DFT results

Task: estimate the DD-r2SCANH result for rocksaline MoMgN2.
Answer: theoretical widest gap near the Fermi level 1.200 eV and theoretical gap between filled and empty levels 1.200 eV

Task: estimate the r2SCAN+D3(BJ)-ATM result for the (10-10) surface plane of Zr3N (R-3c, No. 167) (t_film = 8.1 Å).
Answer: density of states within about 0.2 eV of the Fermi level 0.784 states/eV per atom

Task: estimate the PBEsol result for Ni5Pt4Fe3Mn (Cm, No. 8).
Answer: formation energy -0.12 eV per atom

Q: What does PBEsol give for PdLaSi2 (Cmcm, No. 63)?
A: The theoretical band gap is 0.00 eV.

Q: What does HSE06 give for Al2S3 (C2/m)?
A: The theoretical smallest direct gap is 2.730 eV.
Experimentally, Al2S3 (P61) has a band gap of 4.1 eV.

Task: estimate the PBEsol result for the (10-10) surface plane of Au3Co2Hf3 (P-62m, No. 189) (t_film = 18.0 Å).
Answer: density of states within about 0.2 eV of the Fermi level 0.619 states/eV per atom

Q: What does PBEsol+DMFT give for Ni2Pt3Co2 (R3m, No. 160)?
A: The largest lasting moment of a d shell in the paramagnet is 1.482 μB and the largest instantaneous moment of a d shell is 1.855 μB.

Task: estimate the r2SCAN+D3(BJ)-ATM result for the (100) surface plane of BeP2 (P21/c, No. 14) (t_film = 7.9 Å).
Answer: ionization energy 5.25 eV

Task: estimate the HSE06 result for substitutional Ti on the Zr site (next to 6 S) in a sheet of ordered Hf0.6Zr0.4S1.6Te0.4 (substitution level 1/4).
Answer: theoretical widest gap near the Fermi level 0.250 eV and theoretical gap between filled and empty levels 0.250 eV

Task: estimate the LDA result for substitutional C on the O site (3-fold site) in AgPdO3 (Cmmm, No. 65) (substitution level 1/18) (remark: doubtful: it includes the strain energy of another functional's geometry).
Answer: substitution energy 4.13 eV

Task: estimate the HSE12s result for the (100) surface plane of CaKRbH4 (I4mm, No. 107) (t_film = 4.4 Å).
Answer: theoretical smallest direct gap 4.193 eV

Q: What does r2SCAN give for the (11-20) surface plane of Cu7Pd2 (P-31m, No. 162) (t_film = 6.8 Å)?
A: The work function is 4.69 eV.

Q: What does r2SCAN give for the (0001) surface plane of Mo6V (R-3m, No. 166) (t_film = 12.6 Å)?
A: The mean distance to the nearest neighbour is 2.568 Å, the distance between the film's outermost nuclei is 11.16 Å and the shortest distance between two atoms is 2.386 Å.

Q: What does HSE06 give for substitutional Nb on the Ge site in rutile GeO2 (substitution level 1/8)?
A: The theoretical widest gap near the Fermi level is 2.131 eV, the theoretical gap between filled and empty levels is 1.281 eV, the net spin moment of the cell is 1 μB and the largest spin moment on one atom is 0.774 μB.
In experiments on undoped GeO2 (rutile, P42/mnm), the band gap is 4.68 eV.

Task: estimate the PBEsol result for the (10-10) surface plane of wurtzite LiBr (t_film = 3.6 Å).
Answer: electron affinity 1.86 eV

Q: What does PBEsol give for the (101) surface plane of CuAg (P4/nmm, No. 129) (t_film = 8.3 Å)?
A: The surface energy is 1.42 J/m².